First-principles data

## Cd3Hf4Mg5O16 (C2)
DFT (r2SCAN) results
incompressibility: 144 GPa

## La2SSe2 (Pnma)
r2SCAN+rVV10 results
incompressibility: 69 GPa

## hexagonal barium metatitanate
DFT (r2SCAN) results
incompressibility: 156 GPa
measured: BaTiO3 (tetragonal, P4mm): bulk modulus = 177 GPa (polycrystal, 293 K, isotropic average from single-crystal data)

## ZnReSiO2N2 (P-4m2)
DFT (r2SCAN) results
incompressibility: 245 GPa

## Fe4CoSiB2 (I4/mcm)
DFT (r2SCAN) results
incompressibility: 209 GPa

## Ga6InNbNi8 (Pm-3m)
r2SCAN+rVV10 results
incompressibility: 176 GPa

## AlP (aluminum monophosphide) (P4/nmm)
r2SCAN+rVV10 results
incompressibility: 33 GPa
measured: AlP (F-43m): bulk modulus = 95 GPa

## fct CoPt
DFT (r2SCAN) results
incompressibility: 230 GPa